Relaxed structures from a DFT study of C on Si's site near the interface of SiO2 on the polar faces of 4H-SiC (model 3)

They can include metastable forms and reference structures, such as a clean host or a free molecule. Learned potentials proposed many of the starting structures, and made any amorphous part.

A periodic cell (C92H8O62Si118, charge +1, net moment 1 μB), relaxed in r2SCAN:
280
Lattice="11.0972 0 0 -0.4268 11.089 0 -0.2774 0.1456 26.3739" pbc="T T T"
C 4.119 4.501 0.603
C 3.27 7.489 0.591
C 0.034 0.058 0.746
C 8.027 0.794 0.668
C 5.024 1.53 0.698
C 10.125 3.019 0.726
C 7.131 3.77 0.673
C 1.152 5.227 0.75
C 5.504 9.649 0.678
C 1.953 2.19 0.753
C 9.294 5.974 0.792
C 6.308 6.715 0.759
C 0.329 8.176 0.795
C 8.504 8.989 0.82
C 2.411 10.415 0.844
Si 3.71 2.758 1.23
Si 9.767 1.269 1.266
Si 6.733 2.034 1.301
Si 0.72 3.505 1.335
Si 8.844 4.249 1.314
Si 5.845 4.987 1.298
Si 2.865 5.745 1.266
Si 8.025 7.21 1.339
Si 5.007 7.944 1.3
Si 4.186 10.889 1.282
Si -0.109 6.46 1.37
Si 2.026 8.662 1.373
Si 10.225 9.452 1.4
Si 7.168 10.192 1.367
Si 1.62 0.549 1.617
C 9.725 1.283 3.197
C 6.722 2.03 3.195
C 3.716 2.767 3.165
C 0.737 3.506 3.235
C 8.847 4.243 3.213
C 5.856 4.984 3.192
C 2.885 5.734 3.187
C 8.012 7.223 3.229
C 5.007 7.942 3.205
C 7.159 10.173 3.245
C 4.169 10.894 3.205
C -0.102 6.46 3.26
C 2.038 8.668 3.264
C 10.173 9.431 3.282
C 1.61 0.548 3.409
Si 8.433 2.516 3.829
Si 5.432 3.262 3.812
Si 2.451 4.005 3.826
Si 7.571 5.48 3.83
Si 4.588 6.212 3.84
Si 6.72 8.44 3.845
Si 6.3 0.316 3.853
Si 3.34 1.053 3.88
Si 0.306 1.798 3.9
Si 10.549 4.738 3.869
Si 1.609 6.945 3.873
Si 9.723 7.701 3.874
Si 3.742 9.172 3.86
Si 0.766 9.89 3.938
Si 8.877 10.659 3.865
C 8.432 2.518 5.731
C 5.434 3.262 5.716
C 2.45 4.003 5.737
C 7.573 5.484 5.731
C 6.721 8.44 5.744
C 6.304 0.326 5.765
C 3.326 1.05 5.771
C 0.317 1.792 5.784
C 10.542 4.737 5.784
C 4.6 6.204 5.758
C 1.611 6.948 5.773
C 9.719 7.7 5.77
C 3.744 9.176 5.762
C 0.763 9.904 5.815
C 8.869 10.655 5.761
Si 1.609 0.558 6.396
Si 9.71 1.292 6.373
Si 6.727 2.069 6.373
Si 3.733 2.779 6.361
Si 0.741 3.517 6.386
Si 8.819 4.238 6.382
Si 5.89 4.961 6.373
Si 2.892 5.717 6.378
Si -0.103 6.463 6.388
Si 8.006 7.209 6.358
Si 5.019 7.934 6.37
Si 2.042 8.671 6.405
Si 10.145 9.422 6.4
Si 7.154 10.167 6.361
Si 4.174 10.904 6.378
C 3.714 2.778 8.248
C 7.148 10.183 8.249
C 1.604 0.56 8.295
C 9.718 1.287 8.254
C 6.761 2.218 8.292
C 0.719 3.523 8.282
C 8.674 4.201 8.301
C 6.003 4.855 8.3
C 2.911 5.711 8.275
C -0.108 6.454 8.283
C 8.014 7.223 8.25
C 5.024 7.908 8.262
C 2.039 8.674 8.299
C 10.149 9.428 8.294
C 4.183 10.912 8.262
C 7.15 3.763 8.833
Si 10.99 0.065 8.921
Si 8.007 0.841 8.851
Si 5.014 1.583 8.863
Si 2.018 2.29 8.915
Si 10.086 3.01 8.878
Si 4.195 4.465 8.892
Si 1.184 5.234 8.913
Si 9.257 5.961 8.876
Si 6.333 6.674 8.861
Si 3.313 7.434 8.917
Si 0.321 8.192 8.938
Si 8.443 8.948 8.893
Si 5.451 9.658 8.873
Si 2.462 10.414 8.909
C 7.151 3.755 10.491
C 8.006 0.775 10.717
C 4.975 1.537 10.74
C 6.318 6.719 10.746
C -0.116 0.077 10.837
C 2.035 2.298 10.829
C 10.138 2.999 10.769
C 4.144 4.491 10.797
C 1.174 5.247 10.818
C 9.312 5.989 10.77
C 3.296 7.436 10.83
C 8.459 8.935 10.806
C 5.44 9.654 10.761
C 2.448 10.412 10.806
C 0.331 8.214 10.864
Si 6.713 2.029 11.191
Si 8.85 4.243 11.248
Si 5.884 4.972 11.242
Si 1.603 0.568 11.437
Si 9.661 1.294 11.42
Si 0.733 3.525 11.415
Si 8.029 7.205 11.358
Si 5.017 7.926 11.378
Si 7.15 10.153 11.363
Si 4.162 10.895 11.375
Si 3.751 2.777 11.462
Si 2.869 5.71 11.476
Si -0.085 6.485 11.461
Si 2.046 8.704 11.484
Si 10.154 9.452 11.503
C 6.707 2.006 13.002
C 8.858 4.258 13.15
C 5.888 4.971 13.133
C 7.141 10.13 13.239
C 1.603 0.604 13.322
C 9.605 1.313 13.348
C 0.695 3.532 13.299
C 8.044 7.197 13.297
C 5.027 7.885 13.254
C 4.185 10.89 13.261
C 3.79 2.789 13.446
C 2.87 5.683 13.44
C -0.066 6.494 13.392
C 2.077 8.733 13.419
C 10.158 9.483 13.471
Si 7.575 5.456 13.572
Si 6.319 0.343 13.732
Si 8.25 2.609 13.833
Si 6.722 8.397 13.823
Si 3.358 1.027 13.92
Si 0.235 1.806 13.85
Si 5.636 3.251 13.861
Si 10.508 4.77 13.903
Si 4.632 6.15 13.868
Si 1.658 7.012 14.042
Si 9.738 7.718 14.007
Si 3.848 9.17 13.955
Si 8.775 10.672 13.995
Si 2.383 3.924 14.051
Si 0.812 10.009 14.07
C 7.046 3.294 15.188
O 6.462 0.58 15.347
O 6.71 8.253 15.444
O 3.429 0.846 15.54
O 0.079 1.874 15.461
O 10.141 4.807 15.517
O 4.9 5.902 15.463
H 9.652 7.664 15.484
O 4.228 9.145 15.58
O 8.453 10.682 15.624
O 2.045 3.638 15.676
O 1.799 7.234 15.669
O 1.017 10.252 15.713
H 7.096 3.481 16.255
Si 7.103 11.115 16.44
Si 1.009 2.649 16.531
Si 5.549 8.742 16.478
Si 2.407 0.169 16.602
Si 10.495 4.885 17.104
Si 4.719 6.028 17.066
Si 1.871 6.76 17.221
O 6.286 9.96 17.248
O 1.707 1.448 17.337
O 0.577 5.888 17.428
O 3.178 5.853 17.449
O 7.9 1.202 17.459
O 0 3.439 17.515
O 5.214 7.522 17.48
O 5.522 4.848 17.792
O 2.736 10.527 17.809
O 9.317 5.495 18.03
O 1.847 7.827 18.428
Si 7.606 1.655 18.967
O 7.045 3.169 19
Si 5.733 4.092 19.211
O 10.52 7.639 19.413
Si 2.593 10.526 19.429
Si 9.628 6.268 19.458
O 4.473 3.165 19.623
O 6.533 0.667 19.687
Si 0.92 8.21 19.722
O 9.004 1.593 19.777
O 1.166 9.822 19.821
O 3.844 9.61 19.918
O 8.181 6.681 20.021
O 3.072 0.935 20.057
O 5.991 5.213 20.34
O 10.43 5.167 20.351
O 5.879 7.863 20.507
Si 3.851 2.176 20.763
Si 6.774 6.551 20.798
Si 4.782 8.928 21.048
O 1.36 7.621 21.174
Si 6.285 0.592 21.304
Si 9.061 1.683 21.388
O 5.033 1.539 21.671
O 2.927 3.048 21.752
O 9.415 3.185 21.82
Si 10.36 4.489 21.82
O 5.588 10.152 21.759
O 10.134 0.655 22.005
O 7.61 1.23 21.979
O 2.794 5.696 22.095
O 3.815 8.125 22.053
Si 2.469 7.272 22.306
O 0.696 4.133 22.446
O 7.104 6.385 22.377
Si 2.298 4.249 22.627
O 9.645 5.567 22.767
O 8.737 9.639 23.26
Si 8.26 5.998 23.432
Si 9.502 11.057 23.447
O 2.012 7.598 23.864
O -0.125 11.019 24.117
O 2.709 4.185 24.21
O 8.668 7.279 24.31
Si 8.057 8.742 24.424
O 9.031 0.837 24.465
O 7.782 4.907 24.497
O 6.45 8.617 24.528
O 5.283 4.144 24.606
O 7.135 2.431 24.662
O 3.957 9.116 24.689
O 5.96 11.103 24.665
O 4.074 6.411 24.76
Si 3.916 4.827 25.106
Si 3.164 7.736 25.052
Si 7.592 0.994 25.187
Si 6.76 3.882 25.192
Si 5.384 9.676 25.193
Si 0.822 0.397 25.563
O 1.358 1.973 25.706
O 8.539 9.441 25.794
O 1.746 10.553 25.793
H 4.751 1.656 25.972
H 9.884 3.19 26.001
H 0.822 5.368 26.024
H 6.048 6.862 26.037
H 9.056 6.138 26.077
H 0.052 8.328 26.07

A periodic cell (C92H8O62Si118, charge -1, net moment 1 μB), relaxed in r2SCAN:
280
Lattice="11.0972 0 0 -0.4268 11.089 0 -0.2774 0.1456 26.3739" pbc="T T T"
C 4.118 4.499 0.603
C 3.27 7.487 0.586
C 0.033 0.056 0.743
C 8.027 0.793 0.667
C 5.024 1.529 0.697
C 10.126 3.017 0.725
C 7.13 3.769 0.672
C 1.152 5.225 0.748
C 5.505 9.647 0.676
C 1.953 2.188 0.751
C 9.295 5.972 0.789
C 6.309 6.713 0.756
C 0.329 8.174 0.792
C 8.506 8.987 0.818
C 2.411 10.413 0.84
Si 3.71 2.756 1.236
Si 9.768 1.268 1.273
Si 6.732 2.032 1.308
Si 0.72 3.503 1.341
Si 8.845 4.247 1.319
Si 5.845 4.986 1.303
Si 2.864 5.743 1.271
Si 8.025 7.208 1.343
Si 5.008 7.942 1.304
Si 4.186 10.888 1.286
Si -0.108 6.457 1.374
Si 2.026 8.66 1.375
Si 10.226 9.449 1.405
Si 7.169 10.19 1.371
Si 1.62 0.547 1.618
C 9.726 1.28 3.194
C 6.723 2.028 3.193
C 3.717 2.764 3.162
C 0.738 3.504 3.233
C 8.848 4.24 3.21
C 5.857 4.982 3.189
C 2.886 5.732 3.184
C 8.013 7.221 3.225
C 5.007 7.939 3.201
C 7.16 10.171 3.242
C 4.17 10.891 3.201
C -0.101 6.457 3.257
C 2.039 8.666 3.26
C 10.175 9.428 3.278
C 1.611 0.546 3.405
Si 8.434 2.514 3.836
Si 5.433 3.26 3.82
Si 2.452 4.003 3.834
Si 7.572 5.478 3.838
Si 4.589 6.21 3.848
Si 6.301 0.314 3.861
Si 3.341 1.05 3.886
Si 0.307 1.795 3.907
Si 10.55 4.735 3.877
Si 1.609 6.943 3.879
Si 9.724 7.698 3.881
Si 6.721 8.437 3.852
Si 3.743 9.17 3.867
Si 0.767 9.887 3.944
Si 8.878 10.657 3.872
C 8.434 2.516 5.728
C 5.437 3.26 5.713
C 2.452 4 5.734
C 7.575 5.481 5.727
C 6.722 8.437 5.74
C 6.305 0.323 5.762
C 3.329 1.046 5.767
C 0.318 1.788 5.78
C 10.544 4.734 5.78
C 4.602 6.201 5.754
C 1.612 6.945 5.769
C 9.72 7.697 5.765
C 3.746 9.173 5.759
C 0.765 9.9 5.811
C 8.87 10.652 5.758
Si 1.611 0.554 6.405
Si 9.711 1.289 6.384
Si 6.729 2.067 6.385
Si 3.736 2.776 6.372
Si 0.743 3.514 6.395
Si 8.819 4.236 6.395
Si 5.893 4.958 6.387
Si 2.894 5.714 6.388
Si -0.102 6.46 6.399
Si 8.007 7.206 6.371
Si 5.021 7.93 6.381
Si 2.044 8.668 6.414
Si 10.146 9.417 6.41
Si 7.155 10.163 6.373
Si 4.177 10.901 6.389
C 3.718 2.774 8.246
C 8.016 7.22 8.245
C 7.15 10.18 8.246
C 1.607 0.555 8.289
C 9.719 1.283 8.25
C 6.763 2.214 8.29
C 0.722 3.519 8.275
C 8.677 4.199 8.298
C 6.004 4.854 8.298
C 2.913 5.708 8.271
C -0.107 6.451 8.28
C 5.027 7.905 8.26
C 2.041 8.669 8.296
C 10.151 9.422 8.288
C 4.186 10.909 8.261
C 7.153 3.763 8.845
Si 10.991 0.059 8.929
Si 8.008 0.839 8.866
Si 5.019 1.581 8.879
Si 2.022 2.285 8.923
Si 10.086 3.007 8.893
Si 4.199 4.463 8.908
Si 1.184 5.231 8.921
Si 9.255 5.959 8.897
Si 6.339 6.671 8.883
Si 3.317 7.429 8.928
Si 0.322 8.188 8.948
Si 8.444 8.941 8.912
Si 5.455 9.654 8.884
Si 2.466 10.409 8.918
C 7.155 3.758 10.493
C 8.007 0.775 10.719
C 4.983 1.536 10.744
C 6.322 6.716 10.745
C -0.113 0.068 10.829
C 2.039 2.29 10.82
C 10.139 2.997 10.76
C 4.148 4.487 10.789
C 1.175 5.241 10.81
C 9.311 5.988 10.765
C 3.3 7.432 10.829
C 8.459 8.923 10.798
C 5.444 9.65 10.759
C 2.453 10.405 10.804
C 0.334 8.209 10.859
Si 6.723 2.042 11.22
Si 8.849 4.25 11.299
Si 5.896 4.974 11.294
Si 1.604 0.561 11.437
Si 9.665 1.295 11.429
Si 0.731 3.515 11.414
Si 8.027 7.182 11.433
Si 5.03 7.916 11.389
Si 7.161 10.146 11.371
Si 4.171 10.893 11.382
Si 3.756 2.779 11.474
Si 2.873 5.698 11.477
Si -0.096 6.477 11.465
Si 2.048 8.694 11.49
Si 10.145 9.442 11.509
C 6.717 2.017 13.025
C 8.874 4.256 13.133
C 5.882 4.971 13.12
C 7.141 10.129 13.237
C 1.607 0.588 13.317
C 9.616 1.297 13.335
C 0.705 3.519 13.288
C 8.037 7.166 13.293
C 5.033 7.884 13.256
C 4.189 10.885 13.259
C 3.783 2.777 13.431
C 2.865 5.678 13.428
C -0.07 6.489 13.378
C 2.081 8.721 13.424
C 10.159 9.467 13.471
Si 6.328 0.354 13.727
Si 0.233 1.796 13.832
Si 4.65 6.128 13.838
Si 6.757 8.364 13.81
Si 3.361 1.027 13.904
Si 8.26 2.647 13.87
Si 5.661 3.284 13.899
Si 10.492 4.756 13.867
Si 2.388 3.912 14.03
Si 7.539 5.283 14.018
Si 1.644 6.991 14.027
Si 9.693 7.688 13.989
Si 3.86 9.161 13.952
Si 8.779 10.669 13.979
Si 0.804 9.994 14.058
C 7.126 3.585 15.122
O 6.431 0.538 15.352
O 0.099 1.856 15.45
O 6.712 8.286 15.441
O 3.425 0.842 15.531
O 10.251 4.805 15.512
O 4.825 5.934 15.46
H 9.668 7.642 15.474
O 4.215 9.139 15.591
O 8.456 10.688 15.619
O 2.057 3.633 15.673
O 1.765 7.185 15.672
O 1.016 10.238 15.711
H 7.151 3.64 16.203
Si 7.097 11.109 16.419
Si 1.02 2.643 16.511
Si 5.555 8.751 16.467
Si 2.403 0.165 16.58
Si 10.527 4.871 17.093
Si 4.719 6.048 17.052
Si 1.869 6.748 17.222
O 1.711 1.441 17.334
O 6.29 9.961 17.265
O 7.891 1.198 17.451
O 0.017 3.419 17.52
O 0.597 5.864 17.523
O 3.189 5.88 17.503
O 5.231 7.532 17.485
O 5.517 4.864 17.793
O 2.732 10.531 17.805
O 9.333 5.474 18.024
O 1.832 7.856 18.409
Si 7.596 1.656 18.944
O 7.038 3.17 19.022
Si 5.728 4.102 19.194
Si 9.638 6.26 19.433
O 10.514 7.644 19.427
Si 2.588 10.529 19.413
O 4.469 3.175 19.626
O 6.526 0.672 19.686
Si 0.918 8.217 19.706
O 8.992 1.589 19.772
O 1.163 9.829 19.832
O 3.836 9.612 19.92
O 8.189 6.667 20.009
O 3.073 0.933 20.063
O 5.984 5.214 20.341
O 10.432 5.173 20.361
O 5.893 7.872 20.505
Si 3.853 2.178 20.755
Si 6.78 6.549 20.778
Si 4.785 8.929 21.035
O 1.37 7.624 21.162
Si 6.28 0.597 21.296
Si 9.052 1.682 21.377
O 5.032 1.545 21.674
O 2.926 3.044 21.755
O 9.414 3.18 21.818
Si 10.358 4.486 21.817
O 5.583 10.156 21.756
O 10.129 0.658 22.001
O 7.607 1.226 21.982
O 3.828 8.116 22.046
O 2.791 5.693 22.093
Si 2.475 7.273 22.292
O 0.694 4.128 22.448
O 7.112 6.388 22.362
Si 2.296 4.246 22.624
O 9.646 5.55 22.785
O 8.739 9.64 23.257
Si 8.255 5.998 23.425
Si 9.5 11.062 23.443
O 2.019 7.599 23.854
O -0.128 11.025 24.114
O 2.705 4.186 24.209
O 8.668 7.281 24.3
Si 8.058 8.743 24.421
O 9.028 0.836 24.464
O 7.76 4.918 24.494
O 6.451 8.62 24.522
O 5.275 4.13 24.608
O 7.141 2.434 24.66
O 3.961 9.113 24.685
O 5.959 11.105 24.666
O 4.076 6.405 24.756
Si 3.167 7.733 25.05
Si 3.913 4.823 25.11
Si 7.591 0.996 25.19
Si 6.755 3.881 25.196
Si 5.385 9.676 25.195
Si 0.82 0.396 25.565
O 1.357 1.972 25.702
O 8.54 9.439 25.79
O 1.745 10.553 25.786
H 4.751 1.655 25.972
H 9.885 3.188 26
H 0.822 5.366 26.023
H 6.049 6.858 26.035
H 9.057 6.134 26.074
H 0.051 8.326 26.068

A periodic cell (C92H8O62Si118, charge -1, net moment 1 μB), relaxed in r2SCAN:
280
Lattice="11.0972 0 0 -0.4268 11.089 0 -0.2774 0.1456 26.3739" pbc="T T T"
C 4.137 4.503 0.606
C 3.287 7.492 0.591
C 0.049 0.062 0.745
C 8.044 0.796 0.674
C 5.044 1.532 0.702
C 1.973 2.192 0.747
C 10.142 3.021 0.725
C 7.149 3.773 0.676
C 1.17 5.231 0.743
C 5.521 9.65 0.682
C 9.31 5.977 0.788
C 6.325 6.716 0.762
C 0.347 8.185 0.786
C 8.521 8.991 0.826
C 2.429 10.419 0.841
Si 3.73 2.758 1.24
Si 9.784 1.275 1.281
Si 6.751 2.036 1.319
Si 0.74 3.506 1.334
Si 8.864 4.253 1.326
Si 5.865 4.989 1.312
Si 2.881 5.746 1.274
Si 5.026 7.945 1.312
Si 4.204 10.893 1.293
Si -0.09 6.467 1.366
Si 8.042 7.211 1.353
Si 2.042 8.667 1.378
Si 10.242 9.455 1.41
Si 7.185 10.194 1.38
Si 1.638 0.553 1.62
C 9.742 1.287 3.201
C 6.744 2.034 3.203
C 3.739 2.766 3.164
C 0.765 3.504 3.219
C 8.872 4.247 3.213
C 5.878 4.984 3.197
C 2.906 5.737 3.183
C -0.079 6.472 3.242
C 8.03 7.224 3.233
C 5.025 7.942 3.208
C 7.175 10.176 3.25
C 4.189 10.896 3.208
C 2.057 8.675 3.26
C 10.19 9.435 3.282
C 1.628 0.55 3.407
Si 5.453 3.263 3.83
Si 2.473 4.006 3.831
Si 6.319 0.321 3.874
Si 3.357 1.053 3.891
Si 0.324 1.802 3.909
Si 8.454 2.526 3.855
Si 10.587 4.747 3.86
Si 7.595 5.478 3.856
Si 4.609 6.211 3.855
Si 1.628 6.95 3.874
Si 9.741 7.702 3.883
Si 6.739 8.441 3.861
Si 3.761 9.174 3.871
Si 0.781 9.893 3.948
Si 8.893 10.663 3.88
C 8.451 2.533 5.746
C 5.451 3.259 5.721
C 2.48 4.003 5.727
C 10.602 4.751 5.73
C 7.598 5.477 5.745
C 6.737 8.442 5.749
C 6.319 0.331 5.778
C 3.34 1.045 5.772
C 0.332 1.795 5.784
C 4.623 6.2 5.763
C 1.637 6.958 5.76
C 9.735 7.701 5.768
C 3.763 9.175 5.763
C 0.775 9.904 5.817
C 8.882 10.658 5.766
Si 1.618 0.559 6.408
Si 9.718 1.301 6.39
Si 6.744 2.081 6.407
Si 3.749 2.775 6.374
Si 0.771 3.526 6.387
Si 8.896 4.26 6.418
Si 5.913 4.95 6.405
Si 2.907 5.719 6.382
Si -0.074 6.467 6.39
Si 8.02 7.202 6.376
Si 5.037 7.928 6.385
Si 2.059 8.674 6.413
Si 10.153 9.42 6.414
Si 7.168 10.169 6.384
Si 4.187 10.902 6.395
C 3.72 2.756 8.248
C 9.005 4.3 8.214
C 8.024 7.212 8.25
C 1.605 0.551 8.298
C 9.719 1.3 8.257
C 6.686 2.192 8.321
C 0.793 3.509 8.269
C 5.923 4.82 8.325
C 2.895 5.72 8.267
C -0.059 6.508 8.274
C 5.037 7.893 8.269
C 2.054 8.681 8.299
C 10.148 9.429 8.301
C 7.152 10.189 8.266
C 4.171 10.886 8.27
Si 10.141 3.048 8.84
Si 9.32 5.961 8.845
Si 10.98 0.071 8.925
Si 7.998 0.868 8.872
Si 4.99 1.548 8.883
Si 2.037 2.28 8.912
Si 4.147 4.46 8.896
Si 1.182 5.241 8.9
Si 6.348 6.638 8.877
Si 3.318 7.429 8.92
Si 0.341 8.206 8.937
Si 8.44 8.93 8.916
Si 5.454 9.647 8.886
Si 2.462 10.404 8.916
C 6.711 3.626 8.98
C 7.041 3.721 10.502
C 7.988 0.777 10.739
C 10.137 2.988 10.727
C 9.306 5.994 10.738
C 10.969 0.066 10.838
C 4.955 1.517 10.762
C 2.025 2.284 10.825
C 4.103 4.482 10.784
C 1.156 5.242 10.806
C 6.309 6.704 10.751
C 3.289 7.429 10.832
C 8.443 8.909 10.831
C 5.432 9.646 10.772
C 2.439 10.4 10.812
C 0.326 8.211 10.862
Si 8.822 4.237 11.171
Si 6.681 2.018 11.251
Si 5.836 4.969 11.273
Si 1.59 0.557 11.434
Si 9.654 1.303 11.409
Si 0.712 3.514 11.394
Si -0.111 6.476 11.444
Si 8.017 7.154 11.419
Si 5.016 7.912 11.384
Si 7.144 10.142 11.38
Si 4.151 10.882 11.39
Si 3.734 2.773 11.467
Si 2.845 5.698 11.467
Si 2.035 8.693 11.485
Si 10.137 9.438 11.506
C 8.855 4.25 13.035
C 6.691 2.006 13.066
C 5.835 4.979 13.095
C 1.589 0.589 13.322
C 9.595 1.305 13.342
C 0.682 3.519 13.282
C 5.014 7.88 13.263
C 7.124 10.114 13.26
C 4.173 10.882 13.278
C 2.845 5.678 13.433
C -0.085 6.486 13.374
C 8.013 7.112 13.354
C 2.064 8.723 13.425
C 3.769 2.783 13.453
C 10.138 9.463 13.478
Si 6.307 0.342 13.757
Si 0.219 1.797 13.831
Si 8.264 2.663 13.814
Si 10.464 4.753 13.833
Si 7.519 5.264 13.835
Si 4.618 6.134 13.845
Si 6.726 8.353 13.837
Si 3.343 1.026 13.916
Si 5.63 3.303 13.876
Si 2.362 3.919 14.032
Si 1.63 6.995 14.024
Si 9.698 7.683 14.008
Si 3.837 9.159 13.958
Si 8.762 10.667 13.99
Si 0.789 9.994 14.064
C 7.162 3.738 15.077
O 6.433 0.574 15.378
O 0.078 1.855 15.449
O 3.405 0.849 15.545
O 10.143 4.805 15.477
O 4.847 5.928 15.463
H 9.687 7.65 15.493
O 6.689 8.253 15.467
O 4.204 9.142 15.597
O 8.441 10.683 15.631
O 2.024 3.643 15.673
O 1.774 7.212 15.664
O 0.997 10.243 15.718
H 7.185 3.736 16.162
Si 7.089 11.108 16.44
Si 0.992 2.647 16.51
Si 5.529 8.743 16.484
Si 2.378 0.172 16.591
Si 10.475 4.88 17.056
Si 4.691 6.038 17.055
Si 1.847 6.745 17.207
O 1.684 1.451 17.341
O 6.274 9.956 17.27
O 0.548 5.882 17.444
O 7.893 1.198 17.465
O -0.026 3.436 17.492
O 3.155 5.851 17.473
O 5.186 7.527 17.498
O 5.495 4.859 17.797
O 2.708 10.534 17.812
O 9.301 5.484 18.01
O 1.824 7.823 18.418
Si 7.596 1.664 18.959
O 7.032 3.177 19.014
Si 5.716 4.098 19.202
Si 9.623 6.247 19.431
O 10.509 7.626 19.428
Si 2.579 10.522 19.423
O 4.462 3.163 19.628
O 6.526 0.678 19.693
Si 0.913 8.197 19.717
O 8.991 1.604 19.784
O 1.16 9.809 19.837
O 3.838 9.612 19.912
O 8.177 6.657 20.012
O 3.062 0.926 20.072
O 10.421 5.147 20.338
O 5.97 5.213 20.344
O 5.887 7.869 20.505
Si 3.844 2.172 20.764
Si 6.771 6.545 20.788
Si 4.782 8.93 21.035
O 1.362 7.607 21.172
Si 6.279 0.598 21.305
Si 9.054 1.683 21.392
O 5.026 1.54 21.679
O 2.919 3.044 21.756
O 9.423 3.179 21.837
Si 10.36 4.489 21.814
O 5.584 10.155 21.753
O 10.129 0.651 22.004
O 7.605 1.232 21.987
O 3.819 8.124 22.041
O 2.805 5.694 22.096
Si 2.475 7.271 22.303
O 0.699 4.148 22.446
O 7.103 6.384 22.369
Si 2.303 4.251 22.633
O 9.642 5.571 22.754
O 8.751 9.638 23.263
Si 8.258 5.999 23.425
Si 9.511 11.06 23.453
O 2.027 7.6 23.862
O -0.115 11.029 24.115
O 2.72 4.187 24.211
O 8.672 7.28 24.298
Si 8.066 8.743 24.429
O 9.036 0.839 24.464
O 7.783 4.905 24.486
O 6.46 8.621 24.523
O 5.293 4.141 24.607
O 7.147 2.432 24.665
O 3.974 9.114 24.685
O 5.973 11.105 24.669
O 4.084 6.409 24.754
Si 3.929 4.826 25.117
Si 3.18 7.736 25.059
Si 7.602 0.997 25.2
Si 6.77 3.881 25.202
Si 5.396 9.678 25.203
Si 0.836 0.399 25.568
O 1.379 1.973 25.697
O 8.549 9.439 25.795
O 1.763 10.556 25.786
H 4.774 1.657 25.977
H 9.896 3.188 26.001
H 0.846 5.373 26.017
H 6.065 6.861 26.041
H 9.064 6.138 26.074
H 0.072 8.348 26.062
